formula; space group; case; functional; result
C20H28N4NiO14(001) surface; P-1, triclinic; top layer H, then H (out of CHO), HN (out of H2N), H (out of H2N), C, CO (out of CHO), H, H and C; r²SCAN+rVV10; moment within spheres of topmost atoms (Ni) 1.68 μB
Sr3CrTi2O9(10-10) surface; P-3m1, trigonal; top layer a half-occupied layer of O, then SrTiO; r2SCAN; moment within spheres of topmost atoms (Cr) 1.38 μB
TiCrAl6; P4/mmm; (112) surface, ending in TiCrAl6 over TiCrAl6; r2SCAN; moment within spheres of topmost atoms (Cr) 3.40 μB
TiVO4(001) surface; C2/m, monoclinic; top layer O, then O and Ti; r²SCAN+U; moment within spheres of topmost atoms (V) 0.72 μB
SrRuO3(001) surface; C2221, orthorhombic; top layer a half-occupied layer of SrO, then O and Ru; r2SCAN; moment within spheres of topmost atoms (Ru) 1.14 μB
SrCeI4(110) surface; C2/c, monoclinic; top layer SrI, then I; r2SCAN; moment within spheres of topmost atoms (Ce) 1.48 μB
GdNiIn2(010) surface; Cmcm, orthorhombic; top layer Gd, then 2 In; r2SCAN; moment within spheres of topmost atoms (Gd) 7.13 μB
Y5Ir2O12(001) surface; C2/m, monoclinic; top layer a half-occupied layer of Ir, then 2 O; r2SCAN; moment within spheres of topmost atoms (Ir) 1.12 μB